## Co7Ti (Fm-3m, no. 225)
PBEsol+DMFT results
largest long-lived d-shell local moment in the paramagnetic state: 0.501 μ_B
largest instantaneous d-shell moment m_inst: 1.617 μ_B
quasiparticle mass renormalisation: 1.786

## AlC2LiNb4 (P-6m2, no. 187)
PBEsol+DMFT results
largest long-lived d-shell local moment in the paramagnetic state: 0.136 μ_B
largest instantaneous d-shell moment m_inst: 1.707 μ_B
quasiparticle mass renormalisation: 1.098

## PdAu5Ni4 (Cmmm)
PBEsol+DMFT results
largest long-lived d-shell local moment in the paramagnetic state: 0.549 μ_B
largest instantaneous d-shell moment m_inst: 1.026 μ_B
quasiparticle mass renormalisation: 3.307

## Ag2CoCu2 (I4/mmm, no. 139), (001) in-plane biaxial strain of +2%
PBEsol+DMFT results
largest long-lived d-shell local moment in the paramagnetic state: 1.364 μ_B
largest instantaneous d-shell moment m_inst: 1.734 μ_B
quasiparticle mass renormalisation: 4.842

## FeO6Pb2Ta (Pmm2, no. 25), uniaxially strained by +2% along [001], zero transverse strain
PBEsol+DMFT results
remark: not the ground state
largest long-lived d-shell local moment in the paramagnetic state: 4.684 μ_B
largest instantaneous d-shell moment m_inst: 4.713 μ_B

## Cr3Si (Pm-3n, no. 223)
PBEsol+DMFT results
largest long-lived d-shell local moment in the paramagnetic state: 0.135 μ_B
largest instantaneous d-shell moment m_inst: 1.917 μ_B
quasiparticle mass renormalisation: 1.243

## O6RuTaTi (P42nm, no. 102), (001) in-plane biaxial strain of -0.5%
PBEsol+DMFT results
largest long-lived d-shell local moment in the paramagnetic state: 0.912 μ_B
largest instantaneous d-shell moment m_inst: 1.416 μ_B

## AgAl3Mn2 (P4/mmm, no. 123), ε_[001] = -3%, uniaxial
PBEsol+DMFT results
largest long-lived d-shell local moment in the paramagnetic state: 1.992 μ_B
largest instantaneous d-shell moment m_inst: 2.590 μ_B